Simulation summary

When Al at the Si position neighboring Al at the Si position in zinc-blende carborundum (3C polytype, charge -1, spin 1/2, about C2v symmetry, nucleus: C with 4 Si at 1.87 to 1.89 Å, 3.0 Å from the atom with the most spin, mean of 4 alike) is calculated with PBEsol on HSE06 geometries, the isotropic ¹³C hyperfine coupling a is 1.69 MHz, the axial ¹³C hyperfine coupling b (A∥ = a + 2b) is 2.54 MHz and the net spin on the atom (in its Voronoi cell) is 0.022 electrons.
We ran DD-PBE0 on HSE06 geometries on a substitutional Be atom in carbon (Fd-3m, cubic) (charge 0, spin 1, about Cs symmetry, nucleus: C with 3 C at 1.50 to 1.52 Å and 1 Be at 1.61 Å, 2.74 Å from the atom with the most spin) and found that its isotropic ¹³C hyperfine coupling a is 5.22 MHz, its axial ¹³C hyperfine coupling b (A∥ = a + 2b) is 4.31 MHz and its net spin on the atom (in its Voronoi cell) is 0.069 electrons.